Computed values

When a freestanding [110]-oriented nanowire, 1 nm in diameter, of CoSi [P2_13, cubic] (46 atoms/cell, cell formula Co23Si23, competing magnetic solution, m_max = 1.18 μ_B, Σm_i = 4.25 μ_B) is calculated with PBEsol on rescaled r²SCAN geometries, the relative energy per cell of 46 atoms (reference spin state: largest moment 1.18 μB, sum of moments 4.19 μB) is 0.002 eV.
When the reaction CHCO* → CHC* + O* on Ru(10-15) is calculated with rev-vdW-DF2 (remark: this method missed its lab check), the forward activation barrier from the adsorbed reactant is 0.64 eV.
When the reaction WOCl4(g) + 5/3 Si3H8(g) → WSi2(s) + 2 SiCl2(g) + SiO(g) + 20/3 H2(g) is calculated with ωB97M-V with measured sublimation enthalpies and rev-vdW-DF2's formation energy of the solid (remark: this method missed its lab check), the reaction enthalpy at 298 K is -0.70 eV.
When Ge substituting for Si paired with a N vacancy in β-Si3N4 (charge -2, spin 1/2, on the N site with 3 Si at a mean 1.74 Å, about Cs symmetry, nucleus: N with 3 Si at 1.71 to 1.78 Å, 3.78 Å from the atom with the most spin, mean of 2 alike) is calculated with DFT-HSE06, the principal component of A(¹⁴N) with the smallest absolute value is 12.3 MHz, the nitrogen-14 hyperfine interaction tensor eigenvalue with the middle absolute value is 12.4 MHz, the largest-magnitude principal component of the nitrogen-14 hyperfine interaction is 16.8 MHz and the part of the ¹⁴N hyperfine constant a_iso due to core-electron spin polarization is -1.15 MHz.
We ran binary-encounter-Bethe (BEB) theory on Hartree-Fock orbitals with an ωB97M-V threshold on gaseous Cr(acac)2 (name: bis(acetylacetonato)chromium) (remark: not checked against measurements; Hartree-Fock's electronic state may differ from DFT's) and found that its total cross section for ionization by electron impact at 50 eV is 27.4 Å², its total cross section for ionization by electron impact at 70 eV is 30.1 Å², its total cross section for ionization by electron impact at 100 eV is 30.2 Å², its total cross section for ionization by electron impact at 200 eV is 25.1 Å², its total cross section for ionization by electron impact at 500 eV is 15.3 Å² and its total cross section for ionization by electron impact at 1000 eV is 9.46 Å².
When an In atom (bonded to 4 O; to 5 O without the defect; 2.54 Å from the defect) at interstitial H (charge -1; as a hydroxyl; nearest metals Zn at 2.4 Å, Ga at 2.5 Å, In at 2.5 Å, In at 2.8 Å and Ga at 3.2 Å) in low-density non-crystalline InGaZnO4 (mass density 5.53 g/cm³) is calculated with LAK on r²SCAN geometries (remark: such values missed their lab check, which had only other elements; a learned potential made the glass; metals trap two of the electrons, and in HSE06 such forms are almost never as stable as charge +1; includes a lasting rearrangement of the glass; the sign means little, as η is near 1), the ¹¹⁵In C_Q is 253 MHz.
We ran LAK on r²SCAN geometries on an O atom (bonded to 1 In and 2 Ga; 2.89 Å from the defect) at interstitial H (charge +1; as a hydroxyl; nearest metals Ga at 2.4 Å, In at 2.7 Å, In at 2.8 Å, Ga at 2.9 Å and Zn at 3.0 Å) in amorphous In-Ga-Zn-O (In:Ga:Zn = 2:1:1) (remark: such values missed their lab check; a learned potential made the glass) and found that its ¹⁷O quadrupolar coupling constant C_Q is 4.11 MHz.
We ran harmonic transition-state theory on optB88-vdW//rev-vdW-DF2 on CCCC* dissociation to 2 C2* on the Si termination of CoSi2(111) (remark: the same calculation in rev-vdW-DF2 missed its lab check on barriers; the surface itself rearranges) and found that its log10 of the forward rate constant in s⁻¹ at 200 °C is 8.0, its log10 of the forward rate constant in s⁻¹ at 300 °C is 9.0, its log10 of the forward rate constant in s⁻¹ at 400 °C is 9.7 and its log10 of the reverse rate constant in s⁻¹ at 300 °C, per site at unit coverages is 9.5.
When gaseous V(SH)2 (name: bis(sulfanyl)vanadium) is calculated with r²SCAN-D4//ωB97X-D3(BJ) (remark: not checked against measurements), the ionisation energy (vertical) is 8.39 eV, the adiabatic ionization energy is 7.76 eV, the VEA is 1.63 eV, the AEA is 1.67 eV and the anion vertical electron detachment energy (VEDE) is 1.77 eV.
When the gas-phase dissociative electron attachment e⁻ + Al(iPr)Cl2 → AlCl2 + iPr⁻ is calculated with PBE0-D3(BJ)//ωB97X-D3(BJ) (remark: not checked against measurements), the thermodynamic energy threshold E_thr at 0 K is 3.34 eV.
We ran RPBE//rev-vdW-DF2 on the reaction Al(CH3CH(CH2)CH3)(acac)* → Al(acac)* + CH3CH(CH2)CH3* on Al/Ni-terminated NiAl(110) (acac: acetylacetonate) (remark: this method puts whole depositions too far uphill) and found that its reaction energy relative to isolated adsorbed species, without coadsorbate interactions is 0.53 eV.
When KCu4S3 [P4/mmm] (r2SCAN structure) is calculated with LAK + Boltzmann transport with a constant mean free path (remark: not checked against measurements), the three-axis-averaged transverse orbital Δρ/ρ(0) at Bℓ = 100 T nm (ℓ the mean free path) is 0.71 %, the three-axis-averaged transverse orbital Δρ/ρ(0) at Bℓ = 1000 T nm (ℓ the mean free path) is 27 %, the longitudinal orbital magnetoresistance Δρ/ρ at Bℓ = 100 T nm, averaged over three axes is 0.18 % and the longitudinal orbital magnetoresistance Δρ/ρ at Bℓ = 1000 T nm, averaged over three axes is 2.6 %.
We ran r²SCAN+rVV10 on am-ZnSnO3 (remark: a learned potential made the glass) and found that its volumetric mass density is 6.42 g/cm^3.
We ran r²SCAN-D4//ωB97X-D3(BJ) on gaseous TiH3Cl (name: chlorotrihydridotitanium) (remark: not checked against measurements) and found that its ionisation energy (vertical) is 11.12 eV, its adiabatic IE with rearrangement upon ionization is 7.85 eV, its VEA is 1.38 eV, its AEA is 1.79 eV and its anion vertical electron detachment energy (VEDE) is 2.03 eV.
We ran DFT (LDA) on antipolar orthorhombic (Pbca) Hf0.5Zr0.5O2 doped with 6.25 cat.% Ce (on a (111) polar-phase template at -2% epitaxial strain, in its own energetically favored orientation, one Hf15Zr15Ce2O64 quasirandom configuration) (remark: not checked against measurements) and found that its shortest pseudocubic lattice parameter is 4.972 Å, its median of the three pseudocubic lattice parameters is 5.005 Å and its longest pseudocubic lattice constant is 5.168 Å.
We ran r²SCAN+rVV10 on polar orthorhombic (Pca21) Hf0.5Zr0.5O2 with Ti on 6.25% of the cation sites ((001) film at +1% biaxial strain, one quasi-random Hf15Zr15Ti2O64 cell) and found that its average effective coordination number of Ti is 5.5, its average bond length of Ti is 1.993 Å, its average effective coordination number of Hf is 6.7, its average bond length of Hf is 2.134 Å, its average effective coordination number of Zr is 6.7 and its average bond length of Zr is 2.148 Å.
We ran PBEsol ΔSCF on r²SCAN geometries on a vacancy of Ti in anatase TiO2 [I41/amd] (charge -4, atom: Ti with 6 O at 1.80 to 2.17 Å, 2.9 Å from the defect) (remark: such values missed their lab check, which had only other elements) and found that its Ti 2p core-electron binding energy shift (ΔCEBE) relative to the pristine lattice is -0.70 eV.
We ran r²SCAN+rVV10 on the reaction Hf(NEtMe)4 → Hf(NEtMe)3* + NEtMe* (Hf(NEtMe)4 = tetrakis(ethylmethylamido)hafnium) at a full inhibitor layer of pyridine (bound by pyridine → C5H4N* + ½ H2; 4.7 per nm²) on clean (110) surface of tungsten (1.48 nm² of surface per supercell) (remark: not checked against measurements; from a constrained structure, not a true saddle; the inhibitors move aside, over an unknown barrier) and found that its apparent barrier (transition state vs. separated reactants) is 4.52 eV, its activation barrier from the adsorbed state is 5.26 eV and its transition-state destabilization by the inhibitor (positive if raised), inhibited minus uninhibited surface at their respective best sites is 7.79 eV.
When the aqueous cleavage of the Ge-Si bond of GeH-Si at a corner of a ten-atom cage cut from silicon and capped with H, as on a (111) face, with Si elsewhere (a cluster model of SiGe) by OH⁻ (adduct-free direct pathway, 1 M etchant, 3 added explicit waters) is calculated with ωB97M-V/SMD//B3LYP-D4 (remark: this method missed its lab check), the electronic energy of the pre-reaction complex with respect to the separated reactants is -27.1 kJ mol⁻¹, the intermediate's electronic energy (after bond scission and attachment of a new group to the center) referenced to the reactants at infinite separation is 45.6 kJ mol⁻¹, the ΔE(TS2, H transfer) relative to separated reactants is 80.8 kJ mol⁻¹ and the electronic energy of the post-reaction complex with respect to the separated reactants is -6.8 kJ mol⁻¹.
When an O atom (bonded to 2 In and 2 Zn; 3.44 Å from the defect) at interstitial H (charge -1; as H on metal; nearest metals In at 1.8 Å, Ga at 2.2 Å, Zn at 2.3 Å, In at 3.1 Å and In at 3.3 Å) in amorphous In-Ga-Zn-O (In:Ga:Zn = 3:1:2) is calculated with HSE06 on r²SCAN geometries (remark: such values missed their lab check; a learned potential made the glass; usually not the lowest form at this charge; the sign means little, as η is near 1), the ¹⁷O quadrupolar coupling constant C_Q is 2.49 MHz.
When a Hf atom (in C4H9Cl2HfO; bonded to O and 2 Cl, and to 2 O of the surface) of the adsorbed product of the step O-HfCl3* + tBuOH → O-HfCl2(OtBu)* + HCl (earlier: HfCl4 binds at O-H and loses Cl as HCl) on hydroxylated α-cristobalite SiO2(101) (single silanols, 4.9 OH/nm²) (θ = 0.61 nm⁻²) is calculated with HSE06 ΔSCF on r²SCAN+rVV10 geometries (remark: its lab check passed, but had no case like this; its calibration, in a metal, may not carry over; the product may have lower forms; less sure for a transition metal in a compound), the E_B(Hf 4f7/2) (adsorbate-free surface E_vac = 0, calibrated to one experimental line) is 22.79 eV.
When the etch step (*Si)3SiCl + MeOH(g) → (*Si)3Si(OCH3) + HCl(g) (MeOH replacing Cl) on Si(111), with one Cl on each top Si atom (1.15 nm² cell) is calculated with HSE06-D3(BJ)//r²SCAN+rVV10 (remark: its k-points omit Γ, so the gap may be too wide), the theoretical thin-slab energy gap before the reaction step, taking surface states into account is 1.76 eV, the slab valence band maximum (VBM) including surface states, relative to vacuum, before reaction is -6.33 eV, the slab LUMO energy vs. vacuum before the reaction step is -4.57 eV, the theoretical thin-slab energy gap at the reaction saddle point, taking surface states into account is 1.77 eV, the theoretical band gap E_g of the thin slab after reaction (surface states included, any gas-phase product removed) is 1.76 eV and the highest occupied orbital energy ε_HOMO of the slab relative to E_vac (post-step, any volatile product removed) is -6.08 eV.
We ran DFT-r2SCAN on Rh at an interstitial site in GaN (total magnetic moment 1 μB for q = +2 and 2 μB for q = +1) (remark: such barriers missed their lab check, and real ones can be far lower) and found that its ΔE_b for electron capture, q = +2 (classical, from potential energy curves along the configuration coordinate) is 0.15 eV, its Marcus barrier for electron capture in charge state +2 is 0.14 eV and its E_b (Marcus), hole capture, q = +1 is 0.02 eV.
We ran ωB97M-V//ωB97X-D3(BJ) on the reaction of SnCl4 with CH3OH to form Sn(CH3O)Cl3 and HCl in the gas phase and found that its Eckart transmission coefficient for the highest-energy transition state at 100 °C is 1, its Eckart transmission coefficient for the highest-energy transition state at 200 °C is 0.99, its Eckart transmission coefficient for the highest-energy transition state at 300 °C is 0.99 and its Eckart transmission coefficient for the highest-energy transition state at 400 °C is 0.99.
When an O atom (bonded to 1 In, 1 Ga and 1 Zn; 3.52 Å from the defect) at an O vacancy (charge 0; the missing O was bonded to 2 In, 1 Ga and 1 Zn; nearest metals Ga at 1.6 Å, In at 1.7 Å, Zn at 2.1 Å, In at 2.5 Å and In at 3.5 Å) in amorphous In-Ga-Zn-O (In:Ga:Zn = 2:3:1) is calculated with LAK on r²SCAN geometries (remark: such values missed their lab check; a learned potential made the glass), the ¹⁷O quadrupolar coupling constant C_Q is 4.64 MHz.
We ran CCSD(T)//PBE0-D3(BJ) on the gas-phase reaction ZnCl2(NHMe2) → ZnCl2 + HNMe2 (remark: not checked against measurements) and found that its bond dissociation enthalpy at 298 K is 113.3 kJ mol⁻¹.
We ran r²SCAN+rVV10 on one Kr atom in OH-containing amorphous SiO2 (OH/Si molar ratio 1/6, cell composition Si36O75H6) (in the ring of 7 Si and 7 O forming one cell's limiting constriction, whose centre lies 2.16 Å from the nearest atom of the undistorted network, shortest contact 2.75 Å for Kr···O) (remark: the glass is a bond-switching model) and found that its hop length is 4.5 Å, its maximum net host-atom displacement Δr_max for the jump is 0.6 Å, its migration energy E_m for that individual jump from its shallower side, computed with coarser settings is 0.36 eV and its barrier height of that single hop above the lower of its two minima, at coarser numerical settings is 1.56 eV.
When Mn on the Ru site at the Σ3 (111)[1-10] symmetric tilt grain boundary of CsCl-type RuAl (with 3.24 solute atoms per square nanometre) is calculated with DFT (LDA), the magnetic moment of the Mn solute is 2.19 μB.
We ran LAK on r²SCAN geometries on tantalum-doped β-Ga2O3 (C2/m) at a doping level of 9.5×10²⁰ cm⁻³ (2.5% of the gallium sites) (r2SCAN cell dimensions of the dopant-free crystal, periodic neutral dopants on 6-coordinate sites with O ligands, spin-orbit effects excluded) (remark: not checked against measurements) and found that its carrier group velocity at the Fermi surface divided by that of the pristine host band, corrected for the array's zone folding is 0.98, its unfolded spectral weight at the Fermi wave vector k_F is 97 %, its Ta contribution to the band at the Fermi level is 1.7 % and its percentage contribution of the replaced atom to the undoped band at the Fermi level is 1.3 %.
We ran LAK on r²SCAN geometries on an O atom (neighbours Zn at 1.95 Å (which has 4 O), Zn at 2.08 Å (5 O), In at 2.20 Å (5 O), In at 2.22 Å (6 O); 2.41 Å from the defect) at interstitial H (charge 0; as H on metal; nearest metals Zn at 1.8 Å, In at 2.0 Å, In at 2.7 Å, Zn at 2.9 Å and Zn at 3.6 Å) in amorphous In-Ga-Zn-O (In:Ga:Zn = 5:1:3) (remark: a learned potential made the glass; the structure isn't a minimum in HSE06; this form is never the stable one in HSE06) and found that its isotropic ¹⁷O hyperfine constant a_iso is -49.0 MHz, its smallest-magnitude principal value of the ¹⁷O hyperfine tensor is -22.0 MHz, its principal value of A(¹⁷O) with the second-largest magnitude is -22.0 MHz and its ¹⁷O HFC tensor principal value of greatest magnitude is -103 MHz.
When Cu2LaGe2 [I4/mmm, tetragonal] (after r2SCAN structural relaxation) is calculated with r²SCAN + Boltzmann transport with a constant mean free path (remark: this method missed its lab check), the initial slope dρ_H/dB of the ordinary Hall resistivity for B ∥ a at 295 K (negative if electron-like) is 4.63 ×10⁻¹⁰ m³/C, the ordinary Hall coefficient R_0 in the low-field limit (T = 295 K, H ∥ c, negative for electrons) is 1.32 ×10⁻¹⁰ m³/C and the orientation-averaged normal Hall coefficient at 295 K (low field, negative for n-type conduction) is 3.53 ×10⁻¹⁰ m³/C.
When Cl at the Σ9 (114)[1-10] symmetric tilt grain boundary in bcc Mo (1.19 solute atoms per nm²) is calculated with DFT-r2SCAN (remark: this method missed its lab check), the segregation energy at the most stable site, relative to the most stable site in bulk Mo (negative = bound) is -2.60 eV.